At the r²SCAN level, a-In-Sn-Zn-O with an In:Sn:Zn atomic ratio of 1:1:1 (remark: a learned potential made the glass; not checked against measurements) shows a share of linked metal-oxygen polyhedra that share a corner of 74 %, a share of linked metal-oxygen polyhedra that share an edge of 25 % and a share of linked metal-oxygen polyhedra that share a face of 1 %.

At the r²SCAN level, a-In-Ga-Zn-O with an In:Ga:Zn atomic ratio of 3:1:2 (remark: a learned potential made the glass) shows a share of linked metal-oxygen polyhedra that share a corner of 78 %, a share of linked metal-oxygen polyhedra that share an edge of 22 % and a share of linked metal-oxygen polyhedra that share a face of 0 %.

At the r²SCAN level, amorphous InGaZnO4 of low density (5.53 g/cm³) (remark: a learned potential made the glass) shows a share of linked metal-oxygen polyhedra that share a corner of 80 %, a share of linked metal-oxygen polyhedra that share an edge of 20 % and a share of linked metal-oxygen polyhedra that share a face of 0 %.

According to r²SCAN, amorphous In-Ga oxide (In:Ga = 1:5) (remark: a learned potential made the glass) has a share of linked metal-oxygen polyhedra that share a corner of 84 %, a share of linked metal-oxygen polyhedra that share an edge of 16 % and a share of linked metal-oxygen polyhedra that share a face of 0 %.